Calculated properties

Within rev-vdW-DF2//r2SCAN+rVV10, the reaction O-H* + MoO2Br2 → O-MoOBr2(OH)* on amorphous Al₂O₃ with 7.2 OH/nm² (in-plane cell area 1.11 nm²) (remark: r2SCAN+rVV10 missed its lab check on barriers; one patch of a glass that a learned potential made; the slab has a lower form) is found to have a ΔE_TS (vs. separated reactants) of -0.54 eV.
A vacancy of O in monoclinic HfO2 (P21/c) (charge +2, on the O site with 3 Hf at 2.04 to 2.14 Å, atom: Hf with 6 O at 2.02 to 2.19 Å, 2.3 Å from the defect) was studied in r2SCAN, where its ground-state q_Bader(Hf) equals 2.59 e and its defect-induced change in the Bader charge on hafnium equals -0.06 e.